Computed values

r2SCAN run on GaZnMgSc (F-43m, cubic) finished: imaginary part of the dielectric constant due to interband transitions at 0.5 eV = 110, imaginary part of the dielectric constant due to interband transitions at 0.75 eV = 87, imaginary part of the dielectric constant due to interband transitions at 1 eV = 42, imaginary part of the dielectric constant due to interband transitions at 1.25 eV = 17, imaginary part of the dielectric constant due to interband transitions at 1.5 eV = 14, imaginary part of the dielectric constant due to interband transitions at 2 eV = 17
r2SCAN+rVV10 run on ZrInTe2 (P-3m1, trigonal) finished: imaginary part of the dielectric constant due to interband transitions at 0.5 eV = 5.7, imaginary part of the dielectric constant due to interband transitions at 0.75 eV = 4.8, imaginary part of the dielectric constant due to interband transitions at 1 eV = 10, imaginary part of the dielectric constant due to interband transitions at 1.25 eV = 15, imaginary part of the dielectric constant due to interband transitions at 1.5 eV = 20, imaginary part of the dielectric constant due to interband transitions at 2 eV = 9.4
r2SCAN run on GaSc4Se2S (P2/m, monoclinic) finished: imaginary part of the dielectric constant due to interband transitions at 0.5 eV = 16, imaginary part of the dielectric constant due to interband transitions at 0.75 eV = 18, imaginary part of the dielectric constant due to interband transitions at 1 eV = 17, imaginary part of the dielectric constant due to interband transitions at 1.25 eV = 16, imaginary part of the dielectric constant due to interband transitions at 1.5 eV = 14, imaginary part of the dielectric constant due to interband transitions at 2 eV = 10
r2SCAN run on V5TiC6 (C2/m, monoclinic) finished: imaginary part of the dielectric constant due to interband transitions at 3 eV = 15, imaginary part of the dielectric constant due to interband transitions at 5 eV = 14
r2SCAN run on Sc4AsSe2 (Cmcm) finished: imaginary part of the dielectric constant due to interband transitions at 3 eV = 5.4, imaginary part of the dielectric constant due to interband transitions at 5 eV = 7.6
r2SCAN+rVV10 run on CuGe2Te4 (P-42m, tetragonal) finished: imaginary part of the dielectric constant due to interband transitions at 0.5 eV = 2.6, imaginary part of the dielectric constant due to interband transitions at 0.75 eV = 1.3, imaginary part of the dielectric constant due to interband transitions at 1 eV = 4.8, imaginary part of the dielectric constant due to interband transitions at 1.25 eV = 8.0, imaginary part of the dielectric constant due to interband transitions at 1.5 eV = 9.4, imaginary part of the dielectric constant due to interband transitions at 2 eV = 15
r2SCAN+rVV10 run on RhCo3Se8 (C2/m, monoclinic) finished: imaginary part of the dielectric constant due to interband transitions at 3 eV = 11, imaginary part of the dielectric constant due to interband transitions at 5 eV = 6.2
r2SCAN run on In2NiYb (Cmcm, orthorhombic) finished: imaginary part of the dielectric constant due to interband transitions at 3 eV = 14, imaginary part of the dielectric constant due to interband transitions at 5 eV = 6.4
r2SCAN run on HfSc2P3 (C2/m, monoclinic) finished: imaginary part of the dielectric constant due to interband transitions at 3 eV = 12, imaginary part of the dielectric constant due to interband transitions at 5 eV = 9.4
r2SCAN run on Zn2Pt2La3Ge4 (Immm, orthorhombic) finished: imaginary part of the dielectric constant due to interband transitions at 3 eV = 15, imaginary part of the dielectric constant due to interband transitions at 5 eV = 9.4
r2SCAN run on Ti3NbRh4 (Pmma) finished: imaginary part of the dielectric constant due to interband transitions at 0.5 eV = 93, imaginary part of the dielectric constant due to interband transitions at 0.75 eV = 67, imaginary part of the dielectric constant due to interband transitions at 1 eV = 44, imaginary part of the dielectric constant due to interband transitions at 1.25 eV = 28, imaginary part of the dielectric constant due to interband transitions at 1.5 eV = 28, imaginary part of the dielectric constant due to interband transitions at 2 eV = 23
r2SCAN run on Au4Ag3Pt2 (C2/m, monoclinic) finished: imaginary part of the dielectric constant due to interband transitions at 3 eV = 9.6, imaginary part of the dielectric constant due to interband transitions at 5 eV = 5.1